Calculated properties

With rev-vdW-DF2, we obtain for N2H4 adsorbed on Ru(0001) precovered with 5.9 C2H5 per nm² (1.02 nm² cell) a net charge of the adsorbed species by Bader analysis of 0.17 e, an adsorption-induced work function shift Δφ of -0.51 eV and a wavenumber of the stiffest harmonic adsorbate mode of 3376 cm-1.
With rev-vdW-DF2, we obtain for Mo(PF₃)₆ at Si-terminated MoSi₂(112) (tetragonal polymorph) precovered by 1.2 N(CH₃)₂ per nm² (simulation cell of 1.65 nm² in the surface plane) a net charge of the adsorbed species by Bader analysis of -0.14 e, an adsorption-induced work function shift Δφ of 0.14 eV and a wavenumber of the stiffest harmonic adsorbate mode of 908 cm-1.